DFT results

We ran r2SCAN on BaHgSi [#194] and found that its net spin moment is 0.0 μB/atom.